1. TaMnO4 [P-1, triclinic], neutral O vacancy, in the oxygen-rich limit: r2SCAN meta-GGA defect formation energy 3.93 eV